DFT results

At the PBEsol level, InGa3Al4SbAs7 (P1) shows a formation energy of -0.3 eV/atom.

At the r2SCAN level, Al substituting for Mn in LiMnPO4 (Cmcm) (1 in 4) (remark: not the ground state; doubtful: it includes the strain energy of another functional's geometry) shows a substitution energy of 0.7 eV.